Simulation summary

3.12 cat.% Ca-doped tetragonal HfO$_{2}$ (P42/nmc) with 1.56% compensating plus 1.56% uncompensated vacancies on the O sites, fully relaxed Hf$_{31}$CaO$_{62}$ supercell, one special quasi-random structure by r2SCAN (remark: not checked against measurements; the tetragonal cell is distorted, and is tetragonal only on average) => calculated electronic band gap (counting any defect levels) 1.77 eV
initially bare Ir(111), after adsorbing 1.3 Cl per nm², reaction 1/2 Cl2(g) → Cl(surface), 0.76 nm² cell by r2SCAN+rVV10 (remark: this method missed its lab check) => cumulative average reaction energy up to this coverage, starting from zero -2.07 eV
single Ni adatom on 1.5% biaxially tensile-strained Cu(111) by r2SCAN+rVV10 => d$_{TS}$(ad–Cu), shortest, lowest-barrier hop 2.29 angstrom, height h at the TS of the most favorable hop, above the top atom of the clean surface 1.76 angstrom, atoms-in-molecules (AIM) charge at the saddle point of the minimum-barrier hop 0.09 e, abs(μ$_{spin}$) on the adatom (Hirshfeld, easiest-hop saddle) 1.09 Bohr magnetons
two-atom system of uncharged P and I in free space, state: lowest found, energy reference: free atoms by scalar-relativistic Hartree-Fock (remark: not checked against measurements) => energy relative to the separated atoms at R = 0.6 Å 883.9 eV, energy relative to the separated atoms at R = 0.7 Å 536.3 eV, energy relative to the separated atoms at R = 0.8 Å 334.0 eV, energy relative to the separated atoms at R = 0.9 Å 217.9 eV, energy relative to the separated atoms at R = 1 Å 147.7 eV, energy relative to the separated atoms at R = 1.1 Å 102.5 eV
gaseous InMe2(OMe), name: methoxodimethylindium by binary-encounter-Bethe (BEB) theory on Hartree-Fock orbitals with an ωB97M-V threshold (remark: not checked against measurements) => total ionisation cross section σ$_{ion}$ for 70 eV electrons 14.4 Å², total ionisation cross section σ$_{ion}$ for 100 eV electrons 14.2 Å², total ionisation cross section σ$_{ion}$ for 200 eV electrons 11.6 Å², total ionisation cross section σ$_{ion}$ for 500 eV electrons 7.06 Å², total ionisation cross section σ$_{ion}$ for 1000 eV electrons 4.35 Å²
wurtzite GaN, complex of Ga-site Fe and the N vacancy (Fe$_\text{Ga}$–V$_\text{N}$), charge 0, spin 2, about Cs symmetry, nucleus: N with 3 Ga at 1.92 to 1.95 Å and 1 Fe at 1.99 Å, 1.99 Å from the atom with the most spin by HSE06 => ¹⁴N isotropic hyperfine coupling constant 2.70 MHz, axial part b of the ¹⁴N hyperfine interaction (A∥ = a$_{iso}$ + 2b) 0.45 MHz, C$_{Q}$(¹⁴N) -1.01 MHz, asymmetry of the EFG tensor 0.21, spin density integrated over the atom's Voronoi cell 0.081 electrons, s-orbital spin population in the atom's PAW sphere 0.004 electrons
amorphous In-Ga-Zn oxide (In:Ga:Zn = 10:1:1), In atom (bonded to 6 O; 3.73 Å from the defect) at an O vacancy holding two H (charge +2; as one H on metal and a hydroxyl; the missing O was bonded to 4 In; nearest metals In at 2.1 Å, In at 2.2 Å, In at 2.3 Å, In at 2.3 Å and In at 3.4 Å) by HSE06 on r2SCAN geometries (remark: such values missed their lab check, which had only other elements; a learned potential made the glass; the sign means little, as η is near 1) => ¹¹⁵In NMR quadrupolar coupling parameter C_Q -213 MHz
beta-Si$_{3}$N$_{4}$ (space group P6$_{3}$/m, hexagonal), Ti interstitial defect (Ti$_\text{i}$), charge +2, spin 1, about S6 symmetry, nucleus: Si with 4 N at 1.72 to 1.78 Å, 3.47 Å from the atom with the most spin, mean of 6 alike by DD-PBE0 on HSE06 geometries (remark: the isotropic part lacks core polarization) => isotropic hyperfine constant a(²⁹Si) -4.70 MHz, ²⁹Si anisotropic HFCC A$_{aniso}$ (A∥ = A$_{iso}$ + 2A_aniso) -0.47 MHz
alpha-Al$_{2}$O$_{3}$ (space group R-3c, rhombohedral), P interstitial defect (P$_\text{i}$), at the lowest point of the migration energy curve by PBEsol (remark: a rival form or path lies close; not checked against measurements) => relaxation volume ΔV$_{rel}$ of the -1 charge state, Fermi energy at the valence band edge 23.7 Å3, relaxation volume in charge state -1 with the Fermi level at the conduction band minimum 15.5 Å3
low-density a-InGaZnO$_{4}$ (ρ = 5.24 g/cm³), Ga atom (bonded to 4 O; 3.47 Å from the defect) at an O vacancy holding one H (charge +1; as H on metal; the missing O was bonded to 2 In and 2 Zn; nearest metals In at 2.2 Å, Zn at 2.3 Å, Zn at 3.2 Å, In at 3.3 Å and Ga at 3.5 Å) by HSE06 on r2SCAN geometries (remark: such values missed their lab check; a learned potential made the glass; includes a lasting rearrangement of the glass) => gallium-71 quadrupolar coupling C_Q 17.4 MHz
O-atom loss on electron ionization of gaseous NbO(OH) (products: Nb(OH)⁺ + O + 2 e⁻) by B2GP-PLYP-D3(BJ)//ωB97X-D3(BJ) (remark: not checked against measurements) => thermodynamic threshold (T = 0 K) 14.14 eV
CO adlayer on Si-terminated TaSi$_{2}$(10-12), supercell area of 1.53 nm² by rev-vdW-DF2 (remark: at best metastable in rev-vdW-DF2; lies above a mixture of thinner and denser layers in rev-vdW-DF2) => Φ at 11.8 adsorbates per nm² 5.60 eV, mean Bader partial charge summed over each adsorbate, at 11.8 adsorbates per square nanometer -0.51 e